Computed values

formula & method & remark & dissociation energy at 0 K [eV] \\
\hline
bond breaking in a free ZnH molecule to give neutral Zn and H atoms & B2GP-PLYP-D3(BJ)//ωB97X-D3(BJ) & not checked against measurements & 0.82 \\
the gas-phase dissociation AlCl2(OPh) → AlCl2 + OPh & r2SCAN-D4//ωB97X-D3(BJ) & not checked against measurements & 3.84 \\
the gas-phase dissociation Sc(OH)3 → Sc(OH)2 + OH & ωB97M-V//ωB97X-D3(BJ) & not checked against measurements & 5.43 \\
gas-phase dissociation GaMe(NH2)2 → Ga(NH2)2 + CH3 & ωB97M-V//ωB97X-D3(BJ) & not checked against measurements & 3.38 \\
Cl atom loss from gaseous GeCl$_{2}$(NH$_{2}$) to form GeCl(NH$_{2}$) & B2GP-PLYP-D3(BJ)//ωB97X-D3(BJ) & not checked against measurements & 1.90 \\
the gas-phase dissociation SiHF2Cl → SiHF2 + Cl & CCSD(T)//ωB97X-D3(BJ) & not checked against measurements & 5.02 \\
the gas-phase dissociation As(SiH3)2 → As(SiH3) + SiH3 & CCSD(T)//ωB97X-D3(BJ) & not checked against measurements & 2.59 \\
gas-phase dissociation Si(iPr)F3 → Si(iPr)F2 + F & r2SCAN-D4//ωB97X-D3(BJ) & not checked against measurements & 6.86 \\
gas-phase dissociation GeMe3Cl → GeMe2Cl + CH3 & PBE0-D3(BJ)//ωB97X-D3(BJ) & not checked against measurements & 3.32 \\
the gas-phase dissociation BMe2(OAc) → BMe2 + OAc & ωB97M-V//ωB97X-D3(BJ) & not checked against measurements & 5.83 \\
reaction Ni(CO)$_{3}$(N$_{2}$)(g) → Ni(CO)$_{2}$(N$_{2}$)(g) + CO(g) & ωB97M-V//ωB97X-D3(BJ) & not checked against measurements & 0.96 \\
gas-phase dissociation SnH2(NHMe2) → SnH(NHMe2) + H & B2GP-PLYP-D3(BJ)//ωB97X-D3(BJ) & not checked against measurements & 2.68 \\